Simulation summary

According to rev-vdW-DF2, Mo((CH3)3CN)2(N(CH3)2)2 adsorbed on Mo(110) precovered with 9.1 CO per nm² (1.75 nm² cell) has a q_Bader(ads) of 0.48 e, a work-function difference between the surface with and without the adsorbate of -1.39 eV and an upper end of the adsorbate's harmonic vibrational spectrum of 3073 cm^-1.